TiNb3CN3 (space group R3m), (11-20) surface plane, 7.7 Å slab by PBEsol => work function φ 3.7 eV
Sr2MgZnBi4 (space group I-4m2), (100) surface plane, 9.1 Å slab by r²SCAN (remark: doubtful) => work function φ 3.6 eV